calcium thiosilicate [P2$_1$/m] was studied in DFT (r2SCAN), where its m$_e$* (4° from [001]) equals 0.47 m_0, its electron effective mass at 4° from the normal to the bc plane equals 0.78 m_0 and its b-axis electron effective mass equals 0.84 m_0.

Within r²SCAN+U, NpRbF$_6$ [R-3] is found to have an average Rb Bader charge of 0.94 e, an average Np Bader charge of 3.04 e and an average F Bader charge of -0.66 e.